First-principles data

[r2SCAN] α-PbO2-type MgF₂: bulk elastic modulus = 102 GPa [experiment: bulk modulus = 69 GPa (α-PbO2 type)]
[r2SCAN+U] Mg₆NiFeO₈ (space group I4/mmm): bulk elastic modulus = 173 GPa
[r2SCAN+U] Mn₃Si₂O(PO₄)₆ (space group P3̄1c): bulk elastic modulus = 74 GPa
[r2SCAN] TiMn₂Co₄Sb₃ (space group P4₂/nmc): bulk elastic modulus = 145 GPa
[r2SCAN+rVV10] Na₂Ti₄O₉ (space group P3̄c1): bulk elastic modulus = 117 GPa
[r2SCAN+rVV10] LiCd₂AlS₄ (space group P2₁): bulk elastic modulus = 52 GPa
[r2SCAN] CsGdF₄ (space group Pmma): bulk elastic modulus = 41 GPa
[r2SCAN+U] Ni₂TiSi₂O₈ (space group Pc): bulk elastic modulus = 128 GPa
[r2SCAN] La₃CSb (space group P4/mbm): bulk elastic modulus = 67 GPa
[r2SCAN] TaGeAs (space group P4/nmm): bulk elastic modulus = 158 GPa
[r2SCAN] Mo₆Ni₃GeN₂ (space group C2): bulk elastic modulus = 272 GPa
[r2SCAN] La₂PdGa (space group Amm2): bulk elastic modulus = 53 GPa
[r2SCAN] VReSi4 (space group Cmmm): bulk elastic modulus = 223 GPa
[PBEsol] AlTa₃N₄ (space group P6₃/mmc): bulk elastic modulus = 335 GPa
[r2SCAN] CsNb6O5(BO3)2 (space group P-3m1): bulk elastic modulus = 66 GPa
[r2SCAN] Sc₃Ti₃BTe₂ (space group P6̄2m): bulk elastic modulus = 96 GPa
[PBEsol] NaLiHfZr₃N₆ (space group P3₁12): bulk elastic modulus = 180 GPa
[r2SCAN] Zr16Nb3N19 (space group R-3): bulk elastic modulus = 267 GPa
[r2SCAN+U+rVV10] Zn2Mo3O8 (space group P63mc): bulk elastic modulus = 197 GPa
[r2SCAN] Ba₃B₁₂Se₂ (space group I4/mmm): bulk elastic modulus = 73 GPa
[r2SCAN] TaWC2 (space group P63/mmc): bulk elastic modulus = 356 GPa
[r2SCAN] Li2BeO2 (space group P21/c): bulk elastic modulus = 84 GPa
[r2SCAN+rVV10] Cd₄BeS₅ (space group I4̄): bulk elastic modulus = 69 GPa
[r2SCAN] Zr₅Ta₄C₅N₄ (space group R3̄m): bulk elastic modulus = 286 GPa